Compound, Space group, Case, measured, Functional, Remark, Electron band mass [m0]
quartz (O2Si), No. 154, +3% shear strain between [0001] and [11-20], "O2Si (amorphous): electron mass = 0.5 m_e (film, tunnelling effective mass, thermally grown thin oxide, Fowler-Nordheim tunnelling)", GLLB-SC, doubtful: the differences between the cells may be largely numerical noise or rounding, 0.55